Calculated properties

zinc blende carborundum, silicon-site germanium, neutral | HSE06 (partly with r2SCAN force constants) + T-matrix (remark: not checked against measurements) | phonon-scattering resonance frequency f_res: 6.2 THz
gaseous Sc(OH)2, name: dihydroxoscandium | ωB97M-V without VV10//ωB97X-D3(BJ) | dipole moment: 0.29 D
zinc blende boron monophosphide (#216), boron-site yttrium, neutral, Y relaxed off the site, 1e20 defects/cm³, 300 K, relaxation-time approximation | PBEsol (partly with r2SCAN force constants) + T-matrix and Boltzmann transport (remark: the same calculation in r2SCAN missed its lab check; may not be converged in the phonon mesh; from a small supercell, whose images affect the defect strongly) | phonon frequency f_50 at 50% of the accumulated κ_ph: 4.7 THz | phonon mean-free-path threshold below which 50% of heat conduction occurs: 92 nm
amorphous SiO2 with 4.1 OH per nm², etch step (*O)3SiCl + HCl(g) + H2O(g) → (*O)2SiCl2 + *OH + H2O(g) (HCl breaking the Si-O back bond, with H2O as the proton's relay), at the Si that starts bonded to O at 1.60, O at 1.62, O at 1.64 and Cl at 2.04 Å, whose 1.64 Å bond breaks, 1.45 nm² cell | r2SCAN+rVV10 (remark: not checked against measurements; one patch of a glass that a learned potential made; one site of one small amorphous model; the reference surface relaxed to a lower form; the surface is metastable, as it has a lower form) | total adsorption energy of the two co-adsorbed reactants (negative for exothermic adsorption): -1.14 eV | reaction energy from separated reactants to separated products: -0.89 eV | E(separated products) − E(separated reactants) at the best site found: -0.95 eV | reaction energy before product desorption (relative to isolated reactants): -1.73 eV | desorption energy of the gas-phase product: 0.84 eV
bare W(110), reaction Hf(NEtMe)4 → Hf(NEtMe)3* + NEtMe* (Hf(NEtMe)4 = tetrakis(ethylmethylamido)hafnium) at a full inhibitor layer of acetylacetone (enol) (bound by Hacac → C5H7O2* + ½ H2; 2.7 per nm²), 1.48 nm² cell | r2SCAN+rVV10 (remark: not checked against measurements; from a constrained structure, not a true saddle) | transition-state level, with the zero of energy at the separated reactants: 5.57 eV | E_TS − E_IS, with the adsorbed state as initial state (IS): 6.47 eV | transition-state energy difference between the inhibited and uninhibited surfaces (inhibited − uninhibited, each at its best site): 8.84 eV
Si2H6 adsorbed on θ-TaN(0001) terminated by a complete layer of NH at the sites of the next N, coverage 1.12 per nm², intact | r2SCAN+rVV10 (remark: an idealized termination; some Bader basins are ill defined) | Bader charge on the adsorbate (net, positive for electron loss): 0.00 e
a-InGaZnO (In:Ga:Zn = 2:1:3), In atom (neighbours O at 2.12, 2.12, 2.25, 2.27, 2.30 and 2.31 Å; nearest metal Zn at 3.10 Å; 5.13 Å from the defect) at an O vacancy (charge +1; the missing O was bonded to 1 In, 1 Ga and 1 Zn; nearest metals Ga at 2.0 Å, Zn at 2.2 Å, In at 2.3 Å, In at 2.9 Å and Zn at 3.2 Å) | HSE06 on r2SCAN geometries (remark: not checked against measurements; a learned potential made the glass; this method's Ga and In couplings were 30 to 70% too small in two measured radicals; the isotropic part lacks core polarization; this form is never the stable one in HSE06) | isotropic hyperfine constant A_iso of ¹¹⁵In: 118 MHz | smallest-magnitude principal value of the ¹¹⁵In hyperfine tensor: 116 MHz | principal hyperfine parameter A_ii of ¹¹⁵In (second largest in magnitude): 116 MHz | largest-magnitude principal value of the ¹¹⁵In hyperfine tensor: 123 MHz
dangling bond of O3≡Si• type near the SiO2/Si0.75Ge0.25(001) interface (Si0.75Ge0.25 strained to Si), 3.6 Å into the amorphous SiO2 from interface 2 | HISS (remark: one site in one model; the same calculation in HSE06 missed its lab check) | (+1/0) charge transition level above the VBM of Si0.75Ge0.25: 0.01 eV